Computed values

- Li6Mg3CrGe2O12 (P1): derived from Berry phases under strain for piezoelectricity (r²SCAN+U, with HSE06's ε∞) sensing figure of a clamped film 13.8 GV/m
- Na6Mg3CrSi2O12 (P1): derived from Berry phases under strain for piezoelectricity (r²SCAN+U, with HSE06's ε∞) sensing figure of a clamped film 16.0 GV/m